DFT results

vacuum-separated HfO$_{2}$ (101) slab containing 6 cation planes and constructed from the tetragonal structure (space group P42/nmc), indexed on a 3.6 × 3.6 × 5.2 Å cell, bare, doped with 1 Ba for Hf and 1 O vacancy per 45 Å² cell, dopants in the middle layers by r2SCAN+rVV10 (remark: not checked against measurements; includes the doped film's leaving its phase) → solution energy (taking up rock-salt BaO and giving off monoclinic HfO2) 0.111 eV per Ba, magnitude of the change on doping in the vacuum-level step 0.48 eV